Calculated properties

compound & space group & case & theory & remark & result \\
\hline
L12 VPd$_{3}$ & - & lead-for-vanadium substitution, 1 of 8 replaced & HSE06 & not the ground state; doubtful: the run may have ended in a false, metastable or unconverged electronic or spin state & D(E) averaged from about 0.4 eV below to about 0.4 eV above E$_{F}$ 0.422 states/eV per atom; spin polarization near the Fermi level 24.30 %; net spin magnetic moment per cell 12.43 Bohr magnetons; largest local spin magnetic moment μ$_{spin}$ 2.042 Bohr magnetons \\
cubic Cu$_{3}$InTiSe$_{4}$ & No. 215 & - & SCAN & - & V/N 24.0 Å³ per atom \\
orthorhombic V$_{2}$Pt & No. 69 & - & PBEsol & doubtful: it relaxed to a cell whose proportions differ from the given one's by over 8% & calculated band gap E$_{g}$ 0.00 eV \\
monoclinic Mo$_{3}$S$_{2}$Se$_{4}$ & No. 8 & ultrathin sheet, number of layers: 2 & r2SCAN+D3(BJ) & - & cleavage energy 0.48 J m-2 \\
Cd2Hg3S2Te3 & R3m & (11-20) surface, 8.8 Å film & HSE06 & - & ionization energy 5.71 eV \\
monoclinic CdPbAsP & No. 9 & (0 1 0) slab, film thickness 4.3 Å & r2SCANh & - & conduction band minimum below the vacuum level 4.15 eV \\
tetragonal CsMgBi & No. 129 & (1 0 0) slab, film thickness 5.0 Å & PBEsol & - & avg. NN distance r$_{NN}$ 3.157 Å; extent of the slab's atomic coordinates along the surface normal 3.931 Å; minimum distance between any two atoms 2.881 Å \\
tetragonal Cr$_{3}$Al$_{4}$ & No. 139 & - & AM05 & doubtful: it includes the strain energy of another functional's geometry & formation energy from the elements -0.07 eV per atom \\
AgGaO2 & Pna21 & (010) surface, 7.1 Å film & r²SCAN & - & E$_{surf}$ 1.21 J m-2 \\
C15 NbCo$_{2}$ & - & vanadium-for-cobalt substitution, 1 of 16 replaced & r²SCAN & doubtful: two programs disagree under PBEsol & reflectivity R(λ = 589 nm) 59.91 %; k (589 nm) 3.759; k (193 nm) 2.612 \\
rhombohedral Nb$_{4}$GaC$_{2}$ & No. 166 & neutral niobium vacancy (site 2 of 2), 28-atom host supercell, chemical potentials taken from the elemental phases & TM & doubtful: it includes the strain energy of another functional's geometry & ΔE$_{f}$ 3.89 eV \\
MgTa3B8 & P6/mmm & neutral H interstitial, 48-atom cell, from the pure elements & r2SCAN+SOC & - & ΔE$_{f}$ 1.00 eV \\
tetragonal SnPb & No. 119 & - & RPA@r2SCAN & - & mixing enthalpy (reference states: Sn and Pb, both in space group I41/amd) 33.44 meV per atom \\
monoclinic LiCrS$_{2}$ & No. 12 & neutral native lithium interstitial, simulation box of 32 atoms & PBEsol+DMFT & - & long-time d-shell moment in the paramagnet (maximum over sites) 3.070 Bohr magnetons; largest instantaneous d-shell magnetic moment 3.292 Bohr magnetons \\
CsCl-type CoGa & - & iron-for-gallium substitution, 1 of 16 replaced & PET-OMat-S (machine-learned potential) & - & energy of substitution 0.30 eV \\
orthorhombic BaMgAl$_{2}$Si & No. 44 & - & PBEsol & - & formation energy from the elements -0.28 eV per atom \\
cubic IrRhZnGa & No. 216 & (1 1 0) slab, film thickness 4.2 Å & PBEsol & - & E$_{surf}$ 2.08 J m-2 \\
tetragonal CoPt$_{4}$Ni$_{4}$ & No. 139 & - & PBEsol & - & polycrystalline transverse sound velocity 2.476 km/s; θ$_{D}$ from the mean sound velocity 354.0 K \\
orthorhombic Co$_{7}$Cu & No. 44 & (1 0 0) slab, film thickness 3.7 Å & PBEsol & - & D(E) averaged from about 0.2 eV below to about 0.2 eV above E$_{F}$ 1.144 states/eV per atom; largest local spin magnetic moment μ$_{spin}$ 1.949 Bohr magnetons \\
AuSn4 & - & (010) film, about 12 Å thick & HSE06 & - & calculated band gap E$_{g}$ 0.00 eV \\
Mg$_{2}$SeI$_{2}$ & - & sulfur-for-selenium substitution in a sheet, 1 of 7 replaced & N12-SX & - & conduction band minimum below the vacuum level 2.99 eV \\
cubic TiAl$_{3}$ & - & cadmium-for-titanium substitution, 1 of 8 replaced & r²SCAN & - & length of lattice vector a 3.981 Å; average nearest-neighbor distance at the 12-coordinate dopant site 2.854 Å; relative change in volume per atom 1.913 % \\
FePt4Pd & P4/mmm & (110) surface, 7.7 Å film & vdW-DF2 & - & D(E) averaged from about 0.2 eV below to about 0.2 eV above E$_{F}$ 1.232 states/eV per atom; spin polarization near the Fermi level -4.66 %; largest local spin magnetic moment μ$_{spin}$ 3.229 Bohr magnetons \\
monoclinic IrNiO$_{4}$ & No. 13 & (0 0 1) slab, film thickness 7.5 Å & r²SCAN & - & E$_{surf}$ 1.42 J m-2 \\
InGa3P3Sb & P3m1 & (11-20) surface, 4.0 Å film & mBEEF & - & calculated band gap E$_{g}$ 2.04 eV \\
monoclinic TaSn$_{3}$SSe$_{7}$ & No. 6 & - & rVV10 & - & D(E) averaged from about 0.4 eV below to about 0.4 eV above E$_{F}$ 0.255 states/eV per atom; G$_{Hill}$ 14.48 GPa; VRH Young's modulus 37.84 GPa; Poisson's ratio ν$_{H}$ in the Hill approximation 0.307 \\
Fr2KAlCl6 & Fm-3m & Na substitutional on K, site fraction 1/4 & r²SCAN & - & length of lattice vector a 10.62 Å; average nearest-neighbor distance at the 6-coordinate dopant site 2.914 Å; relative change in volume per atom -2.205 % \\
cubic RuRhAl$_{2}$ & No. 225 & (1 1 0) slab, film thickness 10.5 Å & PBEsol & doubtful & D(E) averaged from about 0.2 eV below to about 0.2 eV above E$_{F}$ 0.483 states/eV per atom \\
monoclinic Mo$_{2}$S$_{2}$SeTe & No. 6 & ultrathin sheet, number of layers: 3 & LDA & - & calculated direct gap E$_{g}$,dir 0.365 eV \\
cubic MnAu$_{2}$Ga & No. 225 & (1 1 0) slab, film thickness 8.9 Å & r²SCAN & - & work function Φ 4.64 eV \\
rhombohedral In$_{3}$Ga$_{2}$As$_{2}$Sb$_{3}$ & No. 160 & (11$\bar{2}$0) slab, film thickness 8.8 Å & LDA & - & conduction band minimum below the vacuum level 4.08 eV \\
orthorhombic MgZn$_{2}$Te$_{3}$ & No. 20 & (1 1 0) slab, film thickness 17.7 Å & HISS & - & ionization energy 6.42 eV \\